| compound | case | functional | remark | result |
|---|---|---|---|---|
| atomic phosphorus adsorbed on iridium (111) | - | RPBE//rev-vdW-DF2 | the same calculation in rev-vdW-DF2 missed its lab check | formation energy (against PH3(g) and H2(g)) -1.91 eV |
| an O vacancy near the interface of amorphous Al2O3 on amorphous In3GaZn2O8 | 5.2 Å into the amorphous In3GaZn2O8 from interface 2, at a site bonded to 2 In + 2 Zn, Fermi level at the VBM of amorphous In3GaZn2O8, against O2 molecules | HISS | one site in one model; not checked against measurements | formation energy (charge +1) 1.45 eV; formation energy (charge 0) 3.86 eV |
| amorphous gallium zinc oxide (5:1 Ga:Zn) with one O replaced by F | O site originally coordinated by three Ga at 1.83, 1.84 and 1.92 Å, Fermi level at the CBM, relative to ½F2 and ½O2 | r²SCAN | a learned potential made the glass; not checked against measurements; one site in one model; the ion has left its site, so it's more like an interstitial near a neutral vacancy | formation energy (charge -1) 0.80 eV |
| CHCCH adsorbed on Mo(321) | - | optB88-vdW//rev-vdW-DF2 | the same calculation in rev-vdW-DF2 missed its lab check | formation energy (against CH4(g) and H2(g)) 2.15 eV |